Calculated properties

compound, system, theory, remark, initial-state In 1s binding-energy shift (relative to its element's mean in the defect-free film) [eV], initial-state In 1s binding-energy shift (relative to the same atom without the defect) [eV]
amorphous indium-zinc oxide (1:1 In:Zn), "In atom (bonded to 6 O; 2.98 Å from the defect) at an O vacancy holding two H (charge 0; as two H on metals; the missing O was bonded to 2 In and 1 Zn; nearest metals Zn at 1.9 Å, In at 2.0 Å, In at 2.1 Å, In at 3.1 Å and In at 3.4 Å)", r2SCAN, not checked against measurements; a learned potential made the glass; includes a lasting rearrangement of the glass; with the core hole its sign may differ, -0.61, 0.03